DFT results

| Compound | Symmetry | Case | Method | Remark | Result |
|---|---|---|---|---|---|
| Pd3Au8 | C2/m | - | DFT (r2SCAN) | - | lattice parameter along the a axis 9.025 Å; unit-cell parameter b 4.085 Å; c-axis lattice parameter 10.37 Å |
| Pd5Ag3Pt2Nb2 | Cm | - | DFT (r2SCAN) | - | mean atomic volume 16 Å³/atom |
| Ga2MgCa5 | Fmmm | point defect V(Mg)^{0}, 32-atom supercell, elemental reference states | r2SCAN+rVV10+SOC | - | E_form 0.5 eV |
| BiCuBaSe3 | P-1 | point defect Co(Cu), 1-in-6 replacement | r2SCAN+rVV10 | doubtful: it includes the strain energy of another functional's geometry | substitution energy E_sub 0.7 eV |
| Bi2PtSe | R-3m | - | DFT (PBEsol) | - | N(E) within ~0.4 eV of EF 0.469 states/eV per atom |
| V3C | Pnma | (010) surface, 6.5 Å film | DFT (PBEsol) | - | work function 4.1 eV |
| Na2SVO4F3 | P-1 | neutral H interstitial, 44-atom cell | DFT (PBEsol) | - | computed maximum bandgap in the neighbourhood of the Fermi energy 1.016 eV; computed E_LUMO − E_HOMO 0.000 eV |
| gallium monochloride | C2/m | ultrathin sheet, 4-layer stack | MS0 | - | ionisation energy 4.9 eV |